Calculated properties

At the RPBE level, a (10$\bar{1}$)-oriented surface of alpha-ThC$_{2}$ shows a dissociative chemisorption energy of H$_{2}$ with fragments on neighbouring sites at the RPBE level of 0.61 eV.